Formula	Case	Method	Hirshfeld charge on the Ni atom [e]	Least positive Hirshfeld charge on one carbonyl ligand [e]	Most positive Hirshfeld charge on one carbonyl ligand [e]	Hirshfeld charge on the acetonitrile ligand [e]
gaseous Ni(CO)2(NCMe)	name: (acetonitrile)dicarbonylnickel	ωB97X-D3(BJ)	0.03	-0.02	0.04	-0.06